Simulation summary

In4PAs2Sb (space group #160) by PET-OMat-S (machine-learned potential) → elastic constant C44 20.19 GPa, Poisson's ratio (Hill average) 0.288, Vickers hardness (empirical estimate) 3.376 GPa, longitudinal speed of sound in a polycrystal 3.806 km/s, transverse speed of sound in a polycrystal 2.076 km/s, elastic Debye temperature 220.7 K
Mg2AgInTe4 (space group #121) by r2SCAN+D4 → hole mass (harmonic mean over directions) 0.334 m_e
Sn4Ge7C (space group #156) by PET-OMat-S (machine-learned potential) → bulk modulus 47 GPa
ordered PbGe0.5Sn0.5 (space group #156) by PET-OMAD-S (machine-learned potential) (remark: without LO-TO splitting) → highest zone-center phonon frequency 173 cm⁻¹
In6NP2As3 (space group #156), -2% isotropic strain within the (0001) plane by GGA-PBEsol → energy relative to the unstrained cell 7.869 meV/atom, mean in-plane stress, positive in tension -2.599 GPa
IrNiPb4 (space group P4/mmm) by r²SCAN (remark: without LO-TO splitting) → highest zone-center phonon frequency 125 cm⁻¹
SrGaInS4 (space group #125) by r²SCAN → lowest optical phonon at the zone centre (negative if imaginary) 49.97 cm⁻¹, mean electronic relative permittivity 5.015, long-wavelength refractive index (mean over directions) 2.239, birefringence (extraordinary less ordinary index) 0.270
KRbAl2S4 (space group #6) by rSCAN → computed band gap 3.56 eV